Calculated properties

Task: estimate the optB88-vdW result for the (101) face of Ti4SiBi2 [I4/mcm] (11.1 Å film).
Answer: near-Fermi-level density of states (DOS, window half-width ≈ 0.2 eV) 1.075 states/eV per atom

Task: estimate the PBEsol result for ReW2Ni12 [I4/m].
Answer: average volume per atom 11.2 Å^3/atom

Task: estimate the LDA result for a freestanding sheet of PtPdSe4 [C2/m] (1 layer).
Answer: computed VBM–CBM gap 0.69 eV

Q: What does HSE12s give for the (100) face of CsSrCl3 [P4/mbm] (7.8 Å film) (remark: doubtful: it includes the strain energy of another functional's geometry)?
A: The surface energy per unit area is 0.22 J/m2.

Q: What does PBEsol give for ScPd6Ge2 [P-62m]?
A: The E_form is -0.60 eV atom⁻¹.

Task: estimate the CHGNet 0.3.0 (machine-learned potential) result for the (110) face of U2PtC2 [I4/mmm] (7.4 Å film).
Answer: surface energy per unit area 0.96 J/m2

Q: What does PBEsol give for a film with its surfaces parallel to the (11-20) planes of Ta3TiC4 (about 8 Å thick ({110} on the underlying cubic axes), with W for the outermost Ta)?
A: The near-Fermi-level density of states (DOS, window half-width ≈ 0.2 eV) is 0.470 states/eV per atom.

Task: estimate the HSE06+D3(BJ) result for a freestanding sheet of ordered WS1.5Te0.5 [C2/m] (3 layers) (remark: doubtful).
Answer: ionisation energy 5.61 eV

Task: estimate the AM05 result for TiPdGe [P-62m] (remark: doubtful: the average over energy may be far from the value at the Fermi level itself, and can even change the other way).
Answer: near-Fermi-level density of states (DOS, window half-width ≈ 0.4 eV) 0.656 states/eV per atom

Q: What does PET-OMAD-S (machine-learned potential) give for Zn_Pd (next to 2 In and 10 Pd) in Pd5In [R32] (1 in 20)?
A: The substitution energy E_sub is -0.89 eV.

Task: estimate the GW (G₀W₀@r²SCAN) result for GaAlPAs [Cm].
Answer: computed VBM–CBM gap 2.13 eV

Q: What does PET-OMat-S (machine-learned potential) give for Cu_Co in Co3Si [P6_3/mmc] (1 in 18)?
A: The substitution energy E_sub is 0.37 eV.

Task: estimate the HSE06 result for the (100) face of CaAlSiN3 [P2_1] (14.7 Å film).
Answer: ionisation energy 4.28 eV

Task: estimate the HSE06 result for the (101) face of La4PdNi [P4/mcc] (9.5 Å film).
Answer: computed VBM–CBM gap 0.00 eV

Q: What does GAM give for the (001) face of TlCO2H [Pnna] (5.8 Å film) (remark: doubtful: it includes the strain energy of another functional's geometry)?
A: The surface energy per unit area is 0.22 J/m2.

Q: What does r2SCAN give for Cd_Au (next to 9 Au and 3 Cu) in Au3Cu2 [R-3m] (1 in 21)?
A: The lattice parameter a is 2.872 Å, the c lattice constant is 32.49 Å, the average of the 12 shortest interatomic distances from the doping site is 2.854 Å and the volumetric strain based on volume per atom is 0.390 %.

Q: What does r²SCAN+SOC give for V_Ba^{0} in BaRhPtIn2 [P4/nmm] (30-atom cell, from the pure elements) (remark: doubtful: it includes the strain energy of another functional's geometry)?
A: The formation enthalpy is 3.73 eV.

Task: estimate the PBEsol result for Rb3LiAg2Sb2 [Pm].
Answer: average volume per atom 33.6 Å^3/atom

Task: estimate the rev-vdW-DF2 result for Ti2C [P-3m1] (remark: doubtful: it includes the strain energy of another functional's geometry).
Answer: E_form -0.67 eV atom⁻¹

Q: What does r2SCAN give for Sr2Ca4La [P3m1]?
A: The near-Fermi-level density of states (DOS, window half-width ≈ 0.2 eV) is 1.376 states/eV per atom.

Task: estimate the rev-vdW-DF2 result for S_P (next to 3 Hf and 3 Zr) in HfZr3Sb2P2 [P3m1] (1 in 8).
Answer: near-Fermi-level density of states (DOS, window half-width ≈ 0.4 eV) 0.282 states/eV per atom

Q: What does r2SCAN give for BaCo2F6 [P-31m]?
A: The lattice parameter a is 5.400 Å and the c lattice constant is 5.570 Å.

Q: What does PBEsol give for TaNb2N3 [Imm2]?
A: The near-Fermi-level density of states (DOS, window half-width ≈ 0.4 eV) is 0.136 states/eV per atom.

Task: estimate the PBEsol result for Sc_Sr in Ba2SrCl6 [Immm] (1 in 4).
Answer: lattice parameter a 5.016 Å, lattice constant b 7.092 Å, c lattice constant 14.95 Å, average of the 8 shortest interatomic distances from the doping site 2.860 Å and volumetric strain based on volume per atom -1.897 %

Q: What does BEEF-vdW give for TaMoSe4 [Pmma]?
A: The near-Fermi-level density of states (DOS, window half-width ≈ 0.4 eV) is 0.569 states/eV per atom.

Task: estimate the MS-PBEl result for Hg_Tl (9-fold site) in GdTl9Te6 [I4/m] (1 in 18) (remark: doubtful).
Answer: total magnetization of the cell 13.98 μB and largest local spin magnetic moment μ_spin 6.840 μB

Q: What does HSE06 give for RbKLiAs [P2_1/m] (remark: doubtful)?
A: The mh* (harmonic average over directions) is 3.784 m_0.

Q: What does r2SCAN give for V_Sc^{0} (12-fold site) in Sc6RuP2 [P31m] (27-atom cell)?
A: The average outward breathing displacement of the defect's nearest neighbours is -0.079 Å and the greatest distance moved by any host atom is 0.453 Å.

Task: estimate the r²SCAN+D3(BJ) result for the (11-20) face of Ba2CaBiO6 [R-3] (6.1 Å film).
Answer: near-Fermi-level density of states (DOS, window half-width ≈ 0.2 eV) 1.194 states/eV per atom

Q: What does HSE06 give for a freestanding sheet of MnS5F [P1] (1 layer)?
A: The near-Fermi-level density of states (DOS, window half-width ≈ 0.2 eV) is 0.247 states/eV per atom, the spin polarization ratio near the Fermi energy is 40.13 % and the largest local spin magnetic moment μ_spin is 4.074 μB.

Task: estimate the PBEsol result for a (001) film of Ni2AuCu8 (about 11 Å thick (on the ordered crystal's own axes), with Ag for the outermost Cu).
Answer: work function 4.37 eV

Task: estimate the PBEsol result for the (010) face of Ti3Nb [Amm2] (4.7 Å film).
Answer: near-Fermi-level density of states (DOS, window half-width ≈ 0.2 eV) 1.603 states/eV per atom